Formula, Space group, System, Functional, Remark, Calculated band gap [eV], experiment
HgBiAsSe, "R3m, rhombohedral", -, r2SCAN+D3(BJ), -, 0.17, -
L21 MnPd2In, -, +1% biaxial strain parallel to (001), HISS, -, 0.00, -
ordered InAs0.5P0.5, "Imma, orthorhombic", -, DFT-HSE06, -, 0.00, -
BaCdPF, P4/nmm, -, HSE06@PBE, -, 1.86, -
Rb2MgIBr3, "Immm, orthorhombic", at 1.5 GPa, M05-2X, -, 7.16, -
CaNiO3, "P63mc, hexagonal", -, HLE17, -, 1.50, -
ReTe2Cl12, "P-1, triclinic", under uniaxial strain of -1.2% in the [001] direction, DFT-HSE06, -, 2.35, -
TiSi, Cmmm, +1% uniaxial strain along [001], DFT-HSE06, -, 0.00, "unstrained TiSi (Pnma): band gap = 0 eV (metallic, no gap)"
21H-SiC, P3m1, -, DFT-HSE06, -, 2.49, SiC (2H): band gap = 3.33 eV (low temperature)
Mg3Pd4Ga2, "P-3m1, trigonal", "biaxially strained by +2.4% in the (0001) plane, cell otherwise fixed", HSE12, -, 0.00, -
ordered Ta0.25Nb0.75N, "Pmm2, orthorhombic", -, SCAN, -, 0.00, -
Li2MgSiS4, "I-4, tetragonal", -, DFT-HSE06, -, 4.54, -
TaPtS4, "P2/m, monoclinic", -, r2SCAN+rVV10, -, 0.00, -
NiNO2F6, "Cmmm, orthorhombic", -, rev-vdW-DF2, -, 0.00, -
IrFeZn6, "Pmm2, orthorhombic", -, DFT-r2SCAN, not the ground state, 0.00, -
C3H5N9, "P-1, triclinic", -3% biaxial strain parallel to (001), HSE06+D3, -, 4.66, -